Si5GeSn4 (I-4m2), at a pressure of 4 GPa
functional: GFN1-xTB (tight binding)
remark: without LO-TO splitting
highest Γ-point phonon frequency: 395 cm⁻¹